DFT results

RPBE//rev-vdW-DF2 predicts that cyclo[C(CH3)CH2CH2CHCH] adsorbed on Rh(211) (remark: the same calculation in rev-vdW-DF2 missed its lab check) has a formation energy (against CH4(g) and H2(g)) of 5.64 eV.
HSE predicts that tetragonal (P42/nmc) HfO2 co-doped with Y on 12.5% and Si on 6.25% of the cation sites, with compensating vacancies on 3.12% of the O sites (fully relaxed, single Hf26Y4Si2O62 SQS) (remark: not checked against measurements; the tetragonal cell is distorted, and is tetragonal only on average) has a shortest edge of the pseudocubic cell of 5.099 Å, a middle edge of the pseudocubic cell of 5.128 Å and a longest edge of the pseudocubic cell of 5.133 Å.